Si(111) with one H on each top Si atom, etch step (*Si)3SiH + HBr(g) → (*Si)2SiHBr + *SiH (HBr breaking the Si-Si back bond), 1.15 nm² surface cell by transition-state theory on rev-vdW-DF2//r²SCAN+rVV10 (remark: r2SCAN+rVV10 missed its lab check on barriers) => log10 of the gas-surface reaction rate per open site in s⁻¹ at 1 Torr and 25 °C, gas phase as the initial state -19.4, log10 of the gas-surface reaction rate per open site in s⁻¹ at 1 Torr and 250 °C, gas phase as the initial state -9.7, log10 of the gas-surface reaction rate per open site in s⁻¹ at 1 Torr and 600 °C, gas phase as the initial state -4.4, log10 of the surface reaction rate constant in s⁻¹ at 25 °C, from the adsorbed state -12.1